Computed values

formula, symmetry, system, theory, E_surf [J/m²]
U2N3, P-3m1, "(0001) surface, 5.7 Å film", rVV10, 1.41
La2PdIn2 (010) surface, C2/m, 4.0 Å thick film, DFT-r2SCAN, 0.94
Fe2NiP, I-4, "(100) surface, 8.9 Å film", DFT-PBEsol, 2.46
Ta4FeRh (101) surface, P4/mcc, 3.9 Å thick film, DFT-PBEsol, 2.84